HSE06 gives SrSnCl6 in #225 a wavenumber of the lowest-lying optical phonon at the Brillouin zone centre (negative if imaginary) of -44.05 1/cm.

PBEsol predicts that Rb3NbSeTe3 in R3m (+1.2% biaxial strain in the (0001) plane) has an average volume per atom of 40.6 Å^3/atom.